Simulation summary

| Crystal | Case | Method | Remark | Binding energy (positive if bound) relative to a free F atom (Fermi level at the VBM of amorphous InGaZnO4) [eV] | Binding energy (positive if bound) relative to a free F atom (Fermi level at mid-gap of amorphous InGaZnO4) [eV] | Binding energy (positive if bound) relative to a free F atom (Fermi level at the CBM of amorphous InGaZnO4) [eV] |
|---|---|---|---|---|---|---|
| V_O + F near the interface of a-SiO₂ on a-InGaZnO₄ | at a depth of 3.3 Å in amorphous InGaZnO₄ from interface 1 | HSE06 | one site in one model; includes a wider rearrangement of the stack; a lower structure may be missing; not checked against measurements | 2.08 | 3.39 | 4.70 |